{"formula": "Fe2Pt5Zn intermetallic", "sg": "I4/mmm", "case": "NM calculation", "xc": "DFT-r2SCAN", "DOS near E_F (about ±0.4 eV) [states/eV per atom]": 1.210, "relative energy vs. the run started from ferromagnetic order [meV per Fe atom]": 1478}
{"formula": "VAu2 intermetallic", "sg": "Immm", "xc": "DFT-HSE06", "remark": "not the ground state; doubtful: it relaxed to a cell whose proportions differ from the given one's by over 8%", "net magnetic moment μ [μB per atom]": 0.91}
{"formula": "C3H5Cl5NNb", "sg": "Pna21", "xc": "r²SCAN+D3(BJ)", "formation energy from the elements [eV per atom]": -0.71}
{"formula": "β-Al2TiO5", "case": "+2.4% biaxial strain parallel to (001)", "xc": "DFT-r2SCAN", "direction-averaged hole mass m_h (harmonic mean) [m_e]": 0.997, "mean in-plane normal stress in the tension-positive convention [GPa]": 9.024}
{"formula": "calcium silver arsenide CaAgAs2", "sg": "P4/nmm", "xc": "vdW-DF-cx", "formation energy from the elements [eV per atom]": -0.51}
{"formula": "Mg6Pd2AlGa intermetallic", "sg": "Pmm2", "case": "under uniaxial strain of +1% in the [010] direction", "xc": "DFT-PBEsol", "remark": "doubtful", "strain energy E_s [meV per atom]": 0.438}
{"formula": "barium strontium gallium fluoride BaSrGa2F10", "sg": "C2", "xc": "EV93", "electron band mass [m_e]": 0.60}
{"formula": "Li2CuSbS4", "sg": "Pc", "case": "+2% biaxial strain parallel to (001)", "xc": "DFT-r2SCAN", "volume per atom [Å³ per atom]": 21.5}
{"formula": "Li3ClI2", "sg": "Imm2", "xc": "DFT (LDA)", "electron band mass [m_e]": 0.39}
{"formula": "RhPd intermetallic", "sg": "I41/amd", "case": "[001] axis strained by +3%, remaining dimensions unchanged", "xc": "DFT-PBEsol", "DOS near E_F (about ±0.2 eV) [states/eV per atom]": 1.805, "average Fermi velocity [10⁵ m/s]": 2.956, "strain energy E_s [meV per atom]": 13.09, "uniaxial stress (tension positive) [GPa]": 9.710}
{"formula": "niobium silicide Nb5Si3", "sg": "I4/mcm", "case": "under uniaxial strain of +3% in the [100] direction", "xc": "DFT-HSE06", "calculated VBM–CBM gap [eV]": 0.00, "experiment": "unstrained Nb5Si3 (I4/mcm): band gap = 0 eV (metallic, no gap)"}
{"formula": "Hf3Ru intermetallic", "sg": "Pm-3n", "xc": "DFT-PBEsol", "formation energy from the elements [eV per atom]": -0.15}
{"formula": "Pu4CeCo3 intermetallic", "sg": "I4/mcm", "xc": "PBEsol+SOC", "DOS near E_F (about ±0.4 eV) [states/eV per atom]": 2.851, "max. atomic spin moment m_s [Bohr magnetons]": 4.396, "maximum absolute local orbital moment [Bohr magnetons]": 1.954}
{"formula": "Fe3Pt4Ga", "sg": "Pmmm", "xc": "DFT-r2SCAN", "formation energy from the elements [eV per atom]": -0.40}
{"formula": "MgCd2SSe2", "sg": "Imm2", "xc": "DFT-r2SCAN", "polycrystalline shear modulus in the Voigt-Reuss-Hill approximation [GPa]": 16.62, "VRH-averaged elastic modulus E [GPa]": 45.20, "Voigt-Reuss-Hill Poisson ratio ν_VRH": 0.360, "v_L (polycrystal) [km/s]": 4.083, "polycrystalline transverse sound velocity [km/s]": 1.911}
{"formula": "lithium tantalum oxide Li7TaO6", "sg": "R3", "case": "+0.5% biaxial strain parallel to (10-10)", "xc": "DFT-HSE06", "calculated VBM–CBM gap [eV]": 6.12}
{"formula": "NbCu2 intermetallic", "sg": "Fd-3m", "xc": "PET-OMat-S (machine-learned potential)", "v_L (polycrystal) [km/s]": 5.265, "polycrystalline transverse sound velocity [km/s]": 2.703, "Debye temperature from elastic constants [K]": 374.8}
{"formula": "GaAlPAs", "sg": "P3m1", "case": "+3% biaxial strain in the (0001) plane", "xc": "DFT-PBEsol", "calculated smallest direct gap [eV]": 0.692}
{"formula": "hexagonal VSi2", "case": "(11-20) plane strained biaxially by +1%, remaining dimensions unchanged", "xc": "DFT (LDA)", "DOS near E_F (about ±0.2 eV) [states/eV per atom]": 0.601}
{"formula": "RbCdCl2Br", "sg": "P4/mmm", "case": "under uniaxial strain of -1% in the [001] direction", "xc": "DFT-HSE06", "⟨ε_⊥⟩ [%]": 0.236}
{"formula": "Mo2O2ICl7", "sg": "P1", "case": "+0.75% biaxial strain parallel to (100)", "xc": "DFT-HSE06", "calculated smallest direct gap [eV]": 1.280}
{"formula": "NbAlCo", "sg": "P63/mmc", "xc": "AM05", "volume per atom [Å³ per atom]": 14.0}
{"formula": "Mn3Si", "sg": "Pm-3m", "xc": "RPA@PBEsol", "remark": "doubtful: it includes the strain energy of another functional's geometry", "formation energy from the elements [eV per atom]": -0.18, "experiment": "Mn3Si (Fm-3m): formation enthalpy = -136.8 kJ/mol"}
{"formula": "indium telluride In2Te", "sg": "Fmm2", "xc": "rSCAN", "DOS near E_F (about ±0.2 eV) [states/eV per atom]": 0.285, "average Fermi velocity [10⁵ m/s]": 6.976}
{"formula": "NbRu5Al4 intermetallic", "sg": "P4/mmm", "xc": "DFT-PBEsol", "formation energy from the elements [eV per atom]": -0.60}
{"formula": "TaPd2Au intermetallic", "sg": "I4/mmm", "xc": "PET-OMat-S (machine-learned potential)", "K_0 [GPa]": 198}
{"formula": "CrAsSiO", "sg": "Pmma", "xc": "DFT-PBEsol", "formation energy from the elements [eV per atom]": -0.56}
{"formula": "C12H36Cl12O6S6Tc3", "sg": "P-1", "case": "at 3 GPa", "xc": "vdW-DF-cx", "calculated VBM–CBM gap [eV]": 0.89}
{"formula": "HgBe2Zn2STe4", "sg": "P1", "xc": "SevenNet-0 (machine-learned potential)", "K_0 [GPa]": 49}
{"formula": "Al2SSe2", "sg": "Cc", "xc": "DFT-PBEsol", "electron band mass [m_e]": 0.22}
{"formula": "CoCu5Pd3 intermetallic", "sg": "Imm2", "case": "P = 20 GPa", "xc": "DFT-PBEsol", "a [Å]": 3.406, "b-axis length [Å]": 7.809, "c [Å]": 7.715, "crystallographic density D_x [g/cm^3]": 11.26, "average nearest-neighbour interatomic distance [Å]": 2.473, "shortest Pd–neighbor distance in the first coordination shell [Å]": 2.501}
{"formula": "Y4SnAsS2", "sg": "P2/m", "xc": "DFT-HSE06", "DOS near E_F (about ±0.2 eV) [states/eV per atom]": 0.263, "polycrystalline shear modulus in the Voigt-Reuss-Hill approximation [GPa]": 48.91, "VRH-averaged elastic modulus E [GPa]": 120.7, "Voigt-Reuss-Hill Poisson ratio ν_VRH": 0.234, "v_L (polycrystal) [km/s]": 5.172, "polycrystalline transverse sound velocity [km/s]": 3.049}